{"compound": "V13BaO18", "space_group": "P-1, #2", "method": "r2SCAN+U", "elastic constant (C44) [GPa]": 92.7, "elastic constant (C55) [GPa]": 98.5, "elastic constant (C66) [GPa]": 99.7, "elastic constant (C14) [GPa]": 8.5, "elastic constant (C15) [GPa]": -9.2, "elastic constant (C16) [GPa]": -10.8}
{"compound": "Pd3Au2In2", "space_group": "C2/m", "method": "r2SCAN meta-GGA", "unscreened plasma energy of free electrons [eV]": 6.89, "least unscreened plasma energy over polarisations [eV]": 6.27, "plasmonic quality −ε1/ε2 at 633 nm": 0.66, "sunlight absorbed by an opaque piece [%]": 32, "daylight through a 10 nm film [%]": 37, "width of hyperbolic range [eV]": 0.00}
{"compound": "BiNbO4 (bismuth niobate)", "space_group": "C2, #5", "method": "r2SCAN shifted to the HSE06 gap", "refractive index at 589 nm (along b)": 2.17, "refractive index at 589 nm (at 26° from c)": 2.18, "refractive index at 589 nm (at 47° from a)": 2.49}
{"compound": "Ga3IrNb12", "space_group": "Pmmm, #47", "method": "r2SCAN meta-GGA", "states at the Fermi level per eV per atom of its element (Nb 4d)": 1.07, "states at the Fermi level per eV per atom of its element (Ir 5d)": 0.30, "states at the Fermi level per eV per atom of its element (Ga 4s)": 0.038, "states at the Fermi level per eV per atom of its element (Ga 4p)": 0.27}
{"compound": "YNi(SO4)(OH)3", "space_group": "Pnma", "method": "r2SCAN+U shifted to the HSE06 gap", "onset of direct absorption at 1 per μm [eV]": 5.82, "calculated onset above band gap [eV]": 0.12, "onset of direct absorption at 10 per μm [eV]": 7.16, "direct absorption at 589 nm [per μm]": 0.00, "efficiency of an ideal solar cell 0.5 μm thick by direct absorption [%]": 0.0}
{"compound": "AuPd4Ba2Ge3", "space_group": "P-4m2, #115", "method": "r2SCAN meta-GGA", "electrons per atom (filled shells, Ge 4s)": 1.6, "band centre from the Fermi level (filled shells, Ge 4s) [eV]": -8.54, "electrons per atom (filled shells, Ge 4p)": 3.0, "band centre from the Fermi level (filled shells, Ge 4p) [eV]": -2.85}
{"compound": "Ti2Zr3Si3", "space_group": "P63/mcm, #193", "method": "r2SCAN meta-GGA", "states at the Fermi level [per eV per atom]": 0.40}
{"compound": "Sr2(Se2O5)(SeO3)", "space_group": "P-1", "method": "r2SCAN meta-GGA", "mean Bader basin volume (Sr) [Å³]": 16.9, "mean Bader basin volume (Se) [Å³]": 17.5, "mean Bader basin volume (O) [Å³]": 16.5}
{"compound": "Pd14NiTe", "space_group": "Amm2, #38", "method": "r2SCAN meta-GGA", "formation energy [eV/atom]": -0.03}
{"compound": "GaZnTi4N2", "space_group": "P-6m2, #187", "method": "r2SCAN meta-GGA", "quadrupole coupling size (Ga) [MHz]": 61.6, "highest NQR line (Ga) [MHz]": 30.8, "field gradient Vzz (N) [×10²¹ V/m²]": 0.07, "field gradient's asymmetry (N)": 0.00, "quadrupole coupling size (N) [MHz]": 0.035, "highest NQR line (N) [MHz]": 0.026}
{"compound": "Bi2ZnLa6", "space_group": "P-62m, #189", "method": "r2SCAN+rVV10", "electrons per atom (filled shells, La 5d)": 2.3, "band centre from the Fermi level (filled shells, La 5d) [eV]": -1.40, "electrons per atom (filled shells, La 4f)": 0.1, "band centre from the Fermi level (filled shells, La 4f) [eV]": -1.11, "electrons per atom (filled shells, Zn 3d)": 9.9, "band centre from the Fermi level (filled shells, Zn 3d) [eV]": -6.89}
{"compound": "Mn4Co8GaSi3", "space_group": "R-3m", "method": "r2SCAN meta-GGA", "states at the Fermi level [per eV per atom]": 0.36}
{"compound": "PtV5", "space_group": "C2/m, #12", "method": "r2SCAN meta-GGA", "states at Fermi level with spin-orbit coupling [per eV per atom]": 0.64, "cohesive energy with spin-orbit coupling [eV/atom]": 5.04}
{"compound": "PtLa2NaO6", "space_group": "P21/c, #14", "method": "r2SCAN meta-GGA", "mean Bader basin volume (Na) [Å³]": 7.0, "mean Bader basin volume (La) [Å³]": 18.2, "mean Bader basin volume (Pt) [Å³]": 11.5, "mean Bader basin volume (O) [Å³]": 13.2}
{"compound": "Pt4Pd4Rh", "space_group": "I4/mmm, #139", "method": "r2SCAN meta-GGA", "sizes of spin moments (with spin-orbit coupling, Rh) [μB]": 0.85, "sizes of spin moments (with spin-orbit coupling, Pd) [μB]": 0.33, "sizes of spin moments (with spin-orbit coupling, Pt) [μB]": 0.32, "net spin moment (with spin-orbit coupling) [μB per formula unit]": 3.32}
{"compound": "SrIn2NpCl8", "space_group": "P2/m", "method": "r2SCAN+rVV10", "field gradient Vzz (Sr) [×10²¹ V/m²]": -1.77, "field gradient's asymmetry (Sr)": 0.47, "quadrupole coupling size (Sr) [MHz]": 13.1, "highest NQR line (Sr) [MHz]": 2.14, "field gradient Vzz (In) [×10²¹ V/m²]": 1.13, "field gradient's asymmetry (In)": 0.20}
{"compound": "Cu2C4N2H3SCl", "space_group": "P-1, #2", "method": "r2SCAN+rVV10", "electrons per atom (filled shells, H 1s)": 0.6, "band centre from the valence band top (filled shells, H 1s) [eV]": -7.43, "electrons per atom (filled shells, S 3p)": 4.4, "band centre from the valence band top (filled shells, S 3p) [eV]": -4.89, "electrons per atom (filled shells, Cl 3p)": 5.7, "band centre from the valence band top (filled shells, Cl 3p) [eV]": -3.14}
{"compound": "PtFe3", "space_group": "R-3m, #166", "method": "r2SCAN meta-GGA", "plasma frequency [eV]": 6.61, "rms Fermi velocity [×10⁵ m/s]": 6.59, "resistivity times mean free path [×10⁻¹⁶ Ω m²]": 8.92, "lowest plasma frequency [eV]": 6.34, "highest plasma frequency [eV]": 7.12, "resistivity times mean free path along best axis [×10⁻¹⁶ Ω m²]": 6.61}
{"compound": "HfZr2NiIr2Al3", "space_group": "Amm2", "method": "r2SCAN meta-GGA", "calculated band gap [eV]": 0.00}
{"compound": "CuIrLaGe2", "space_group": "I-4m2, #119", "method": "r2SCAN meta-GGA", "states at the Fermi level [per eV per atom]": 0.61}
{"compound": "SrF3", "space_group": "P21/m, #11", "method": "r2SCAN meta-GGA", "elastic constant (C46) [GPa]": -4.3}
{"compound": "(N2H5)4(P4O12)", "space_group": "P-1", "method": "r2SCAN+rVV10", "electron effective mass [m_e]": 0.85}
{"compound": "Ta2WIr", "space_group": "P4/mmm", "method": "r2SCAN meta-GGA", "states at Fermi level with spin-orbit coupling [per eV per atom]": 0.56, "cohesive energy with spin-orbit coupling [eV/atom]": 7.63}
{"compound": "Ga4Ir2CoY", "space_group": "R-3m, #166", "method": "r2SCAN meta-GGA", "mean Bader charge (Y) [e]": 1.72, "mean Bader charge (Co) [e]": 0.03, "mean Bader charge (Ir) [e]": -1.46, "mean Bader charge (Ga) [e]": 0.29}
{"compound": "SnPtPd2", "space_group": "P4/mmm, #123", "system": "119Sn nuclear gamma resonance (NGR) spectrum", "method": "r2SCAN meta-GGA", "isomer shift against CaSnO3 or SnO2 (Sn) [mm/s]": 1.62, "quadrupole splitting (Sn) [mm/s]": -0.04, "field gradient Vzz (Sn) [×10²¹ V/m²]": 0.53, "field gradient's asymmetry (Sn)": 0.00}
{"compound": "GaIr2O6", "space_group": "P321", "method": "r2SCAN meta-GGA", "states at the Fermi level [per eV per atom]": 0.47}
{"compound": "Pt5SrSi2", "space_group": "Immm, #71", "method": "r2SCAN meta-GGA", "reflectance (450 nm) [%]": 53, "reflectance (550 nm) [%]": 53, "reflectance (633 nm) [%]": 56, "reflectance (650 nm) [%]": 57}
{"compound": "Rh4Ni5Fe", "space_group": "C2/m, #12", "method": "r2SCAN meta-GGA", "mean Bader basin volume (Fe) [Å³]": 10.0, "mean Bader basin volume (Ni) [Å³]": 10.7, "mean Bader basin volume (Rh) [Å³]": 14.7}
{"compound": "NiNbB2", "space_group": "Pnma, #62", "method": "r2SCAN meta-GGA", "mean interband ε2 from 800 to 2500 nm": 43}
{"compound": "BiIn2CrS6", "space_group": "P21/m", "method": "r2SCAN+rVV10", "volume [Å³/atom]": 23.4}
{"compound": "ZnIrCoTa", "space_group": "F-43m, #216", "method": "r2SCAN meta-GGA", "magnetic moment [μB/atom]": 0.00}
{"compound": "Sr2YUO6", "space_group": "P21/c", "method": "r2SCAN+U", "magnetic moment [μB/atom]": 0.10}